Computed values

Calculations on cinnabar-type HgTe with PET-OMAD-S (machine-learned potential) yield an energy relative to the P3121 phase of -0.09 meV atom⁻¹.
Calculations on trigonal Te (#154) with DFT (LDA) (remark: doubtful: it includes the strain energy of another functional's geometry) yield an energy relative to the P3121 phase of -0.03 meV atom⁻¹.